DFT results

Crystal & Space group & Functional & Result \\
\hline
Rb2Li2TiS4 & P42/mcm & r2SCAN+rVV10 & number of 4p electrons per rubidium atom in filled states 6.0; occupied Rb 4p band centre relative to the VBM -10.34 eV; number of 3d electrons per titanium atom in filled states 2.7; number of 3p electrons per sulfur atom in filled states 5.0; occupied S 3p band centre relative to the VBM -1.65 eV \\
BaMgIn$_{2}$Al & No. 119 & r²SCAN & principal EFG component V$_{zz}$ at the Ba site 4.08 ×10²¹ V/m²; EFG asymmetry parameter η at the Ba site 0.00; Ba quadrupolar coupling constant C$_{Q}$ (absolute value) 23.3 MHz; position of the highest-frequency peak in the barium NQR spectrum 11.6 MHz; principal EFG component V$_{zz}$ at the Mg site -1.20 ×10²¹ V/m²; EFG asymmetry parameter η at the Mg site 0.00 \\
W$_{2}$CrAl & No. 71 & r²SCAN & principal EFG component V$_{zz}$ at the Al site -1.01 ×10²¹ V/m²; EFG asymmetry parameter η at the Al site 0.77; Al quadrupolar coupling constant C$_{Q}$ (absolute value) 3.59 MHz; position of the highest-frequency peak in the aluminum NQR spectrum 0.988 MHz \\
SrLaCuTe$_{2}$S & No. 63 & HSE & calculated E$_{g}$ 1.28 eV \\